{"compound": "orthorhombic Bi₃NbO₇", "space_group": "C222₁", "method": "r2SCAN", "remark": "doubtful: it includes the strain energy of another functional's geometry", "formation energy from the elements [eV/atom]": -1.88}
{"compound": "tetragonal Pb₄S₂SeTe", "space_group": "I4̄2m", "method": "MS0", "volume per atom [Å^3/atom]": 39.4}